Simulation summary

Crystal & Space group & System & Functional & Share of the heat-carrying phonons' scattering that is by four-phonon collisions at 300 K by the Boltzmann equation in r2SCAN+U [%] & Free path beyond which half of the heat is carried at 300 K by the Boltzmann equation in r2SCAN+U [nm] \\
\hline
MgMnF$_{4}$ & Cmmm & temperature: 300 & r2SCAN+U & 12.7 & 15.9 \\